First-principles data

formula, symmetry, system, method, remark, result
Mg3Er, Fm-3m, -, SevenNet-0 (machine-learned potential), without LO-TO splitting, top zone-centre optical mode 189 cm^-1
Cs2AuCl, R-3m, -, vdW-DF2, without LO-TO splitting, top zone-centre optical mode 114 cm^-1
GaAlN2, P3m1, +2.4% biaxial strain in the (10-10) plane, HSE06 hybrid DFT, -, calculated minimum vertical band gap 3.742 eV
Ge3Si, R3m, +1% biaxial strain in the (0001) plane, Tersoff (force field), -, average volume per atom 22.3 A^3/atom